First-principles data

Task: estimate the r²SCAN result for Ca₄SO₃ (space group Pm3̄m, cubic) (remark: doubtful: it includes the strain energy of another functional's geometry).
Answer: CaO–CaS mixing energy (Fm3̄m endmembers as reference) 266.8 meV atom⁻¹